{"formula": "In2Ni3AgZr2", "sg": "P-4m2", "case": "under uniaxial strain of +1.5% in the [001] direction", "xc": "SOGGA11", "volume per atom [Å³/atom]": 18}
{"formula": "MgTa4InC2", "sg": "P-6m2", "xc": "TPSS", "remark": "doubtful: it includes the strain energy of another functional's geometry", "formation energy from the elements [eV per atom]": -0.4}
{"formula": "Ag3Co3Al", "sg": "R3m", "xc": "SevenNet-l3i5 (machine-learned potential)", "volume per atom [Å³/atom]": 14}
{"formula": "Ga6NP4As", "sg": "P3m1", "xc": "HSE", "calculated E_gap [eV]": 0.3}
{"formula": "InSbSSe2", "sg": "P3m1", "case": "under uniaxial strain of -1% in the [11-20] direction", "xc": "PET-OMAD-S+D3(BJ) (machine-learned potential)", "strain energy [meV per atom]": 0.540, "uniaxial stress (tension positive) [GPa]": -0.747}
{"formula": "Al2InAs3", "sg": "Imm2", "xc": "r²SCAN", "a-axis lattice constant [Å]": 4.107, "unit-cell parameter b [Å]": 12.32, "lattice constant c [Å]": 5.819, "density [g/cc]": 4.438, "⟨d_NN⟩ [Å]": 2.481}
{"formula": "CuLaCa2Se4", "sg": "Cmmm", "xc": "PET-OMAD-S (machine-learned potential)", "formation energy from the elements [eV per atom]": -1.5}
{"formula": "Co3FeB4", "sg": "Pm", "case": "under uniaxial strain of -2.25% in the [010] direction", "xc": "GGA-PBEsol", "magnetic moment per atom [μ_B/atom]": 0.1}
{"formula": "AlNb8", "sg": "I4/mmm", "xc": "PET-OMAD-S (machine-learned potential)", "G_H [GPa]": 21.93, "E_VRH [GPa]": 62.66, "second-order elastic constant C11 [GPa]": 164.6, "second-order elastic constant C12 [GPa]": 149.4, "second-order elastic constant C13 [GPa]": 122.3, "second-order elastic constant C33 [GPa]": 198.9}
{"formula": "ScPt2Ga", "sg": "Cmcm", "xc": "MACE-MPA-0 (machine-learned potential)", "softest optical mode frequency at q = 0 (negative if unstable) [cm^-1]": 60.42}
{"formula": "Fe5Sn", "sg": "C2/m", "case": "no spin", "xc": "vdW-DF2", "remark": "doubtful: it includes the strain energy of another functional's geometry", "ΔE relative to the FM-initialized calculation [meV per Fe atom]": 330.7}
{"formula": "Bi2SrO6", "sg": "P-31m", "case": "external pressure of 7.5 GPa", "experiment": "Bi2SrO6 (PbSb2O6 type, P-31m) at ambient pressure: band gap = 1.93 eV", "xc": "DD-RSH-CAM", "calculated E_gap [eV]": 4.2}
{"formula": "CuAuK4AsP", "sg": "Cm", "xc": "GGA-PBEsol", "calculated E_gap [eV]": 1.0}
{"formula": "wurtzite InSb", "sg": "P63mc", "xc": "r2SCAN+D3(BJ)", "remark": "doubtful: it includes the strain energy of another functional's geometry", "relative energy E_rel (reference: C2/m structure) [meV per atom]": -339.4}
{"formula": "Al2In2BP5", "sg": "Cm", "case": "+1.2% isotropic strain within the (010) plane", "xc": "GGA-PBEsol", "volume per atom [Å³/atom]": 20}
{"formula": "Ag3AuZn", "sg": "P1", "xc": "PET-MAD-S 1.6 (machine-learned potential)", "bulk modulus B [GPa]": 92}